Sn2H2Cl4 (P21/c) by r2SCAN+rVV10 (remark: doubtful) -> orientationally averaged effective hole mass (harmonic average) 2.216 m₀